Within r²SCAN+rVV10 + transition-state theory with a kT/h prefactor, a Si dangling bond back-bonded to three C atoms near the interface of SiO2 on the polar faces of 4H-SiC (model 3) (0.6 Å into the 4H-SiC from interface 1, the Si face, (0001), of 4H-SiC against SiO2, total charge 0, reaction: Si• + H2 → Si-H + H) (remark: one path at one site in one model; the released atom ends up bonded, not free; the same calculation in HSE06 missed its lab check) is found to have a zero-point-corrected log10 of the reverse reaction rate in s⁻¹ at 125 °C of -11.9 and a zero-point-corrected log10 of the reverse reaction rate in s⁻¹ at 400 °C of -1.5. Within harmonic transition-state theory on optB88-vdW//rev-vdW-DF2, the reaction MoO2Cl2* → MoOCl2* + O* on Mo(110) (remark: the same calculation in rev-vdW-DF2 missed its lab check on barriers; the saddle has no imaginary mode on a rigid slab; it probably has a faster way to split; further bonds break past the saddle) is found to have a log10(k_1/s⁻¹), forward step, T = 200 °C of 10.3, a log10(k_1/s⁻¹), forward step, T = 300 °C of 10.8, a log10(k_1/s⁻¹), forward step, T = 400 °C of 11.1, a log10 of the backward rate constant in site⁻¹ s⁻¹ at 300 °C and unit coverages of 7.1 and a common logarithm of the reaction probability per molecule striking the surface from the gas at 300 °C of 0.0. C2H4 surface species on an WSi2(112) slab (tetragonal, Si-terminated) was studied in rev-vdW-DF2, where its shortest C–Si bond length between adsorbate and surface equals 1.91 Å, its internal C-H bond length of the adsorbate equals 1.10 Å and its length of the C–C bond in the adsorbed state equals 1.54 Å. Within PBEsol at r²SCAN's lattice, a N-on-Si antisite (N_Si) in beta-Si3N4 (charge +2, Cs symmetry) is found to have a ⟨d(N–N)⟩ over 3 N neighbors of the defect N of 1.359 Å. The reaction [C2H5O]* + Ru(EtCp)2 → EtCp* + [C2H5O]Ru(EtCp) (Ru(EtCp)2 = bis(ethylcyclopentadienyl)ruthenium) at a full inhibitor layer of ethanol (bound by EtOH + OH* → C2H5O* + H2O; 4.1 per nm²) on amorphous TiO2 with 4.1 OH per 100 Å² of surface (1.46 nm² cell, gas at 10 Pa) was studied in transition-state theory on r²SCAN+rVV10 (remark: not checked against measurements; no saddle was found; one patch of a glass that a learned potential made; the products lie above the transition state; with estimated vibrations), where its log10 of the net rate per site in s⁻¹ at 150 °C, for this reaction in the absence of competing ones equals -26.9, its log10 of the net rate per site in s⁻¹ at 250 °C, for this reaction in the absence of competing ones equals -21.1 and its log10 of the net rate per site in s⁻¹ at 350 °C, for this reaction in the absence of competing ones equals -17.2. Sc on Ti's site in alpha-Ti (P63/mmc) was studied in PBEsol (remark: this method missed its lab check), where its formation energy change ΔE_form for a -1.5% hydrostatic change in cell volume equals 57 meV, its formation energy change ΔE_form for a +1.5% hydrostatic change in cell volume equals -57 meV, its ΔE_f at -2% biaxial strain in the (001) plane equals 114 meV, its ΔE_f at +2% biaxial strain in the (001) plane equals -118 meV, its formation energy change ΔE_form (uniaxial stress ∥ [100], -1% strain) equals 19 meV and its formation energy change ΔE_form (uniaxial stress ∥ [100], +1% strain) equals -14 meV. Bis(cyclopentadienyl)ruthenium adsorbed on a full inhibitor layer of pyridine (bound by pyridine → C5H4N* + ½ H2; 4.7 per nm²), less one molecule per cell, on clean Cu(111) (1.48 nm² cell, gas at 10 Pa) was studied in transition-state theory on optB88-vdW//r²SCAN+rVV10 (remark: not checked against measurements; with estimated vibrations), where its common logarithm of the fraction of sites occupied by the intact molecule at equilibrium at 250 °C, disregarding reactions equals -5.4. Within optB88-vdW//rev-vdW-DF2, the elementary step COOH* → CO2* + H* on the Ni-terminated (100) surface of δ-Ni2Si (axes b < a < c) (remark: not checked against measurements) is found to have an energy of reaction with all species adsorbed separately of 0.11 eV. an anatase cell of 8 TiO2 units with magnesium replacing 1 of the titanium atoms and 2 H in the interstices (lowest arrangement found, stress-free, space group P1, the ideal anatase cell's axes a ≤ b) was studied in PBEsol on r²SCAN+rVV10 geometries (remark: this method missed its lab check), where its optical dielectric constant along the a axis equals 6.27, its electronic dielectric constant ε_∞ along b equals 6.26 and its electronic (ion-clamped) permittivity along c equals 5.44. a rutile cell of 8 TiO2 formula units in which zirconium replaces 1 of the titanium atoms (stress-free, space group C2/m, the ideal rutile cell's axes a ≤ b) was studied in LDA (remark: the same calculation in r2SCAN+rVV10 missed its lab check; undoped rutile TiO2 comes out much too soft), where its soft-mode frequency ω_s in the a direction equals 55 cm-1, its polar soft-mode frequency ω_SM along b equals 55 cm-1, its soft phonon frequency for polarization along c equals 88 cm-1, its Δε_soft/ε_ion along a equals 0.33, its relative contribution of the soft mode to the lattice dielectric constant along b equals 0.33 and its c-axis soft-mode contribution normalized to the c-axis ionic dielectric constant equals 0.50. Within rev-vdW-DF2, the reaction CH3CCHCCH3* → CH3CCHCCH2* + H* on Al/Rh-terminated RhAl(110) (remark: this method missed its lab check) is found to have a forward activation barrier from the adsorbed reactant of 0.34 eV. step-free, uncovered RuSi(110) surface (CsCl prototype) (primitive surface cell) was studied in LAK + Boltzmann transport (remark: the same calculation in r2SCAN missed its lab check on pure metals), where its diffusivity of surface scattering, 1 - p (0 if perfectly specular) equals 0.288, its Δρ·d per surface, thick-film limit, averaged over current directions equals 9.29 μΩ cm nm, its excess resistivity × film thickness per surface, thick-film limit, for current flow along [001] equals 4.25 μΩ cm nm, its excess resistivity × film thickness per surface, thick-film limit, for current flow along [1-10] equals 14.38 μΩ cm nm, its complement of the specularity parameter, 1 - p, before structural relaxation (0 for specular scattering) equals 0.357 and its excess resistivity × film thickness per surface, thick-film limit, assuming completely diffuse surface scattering equals 32.32 μΩ cm nm.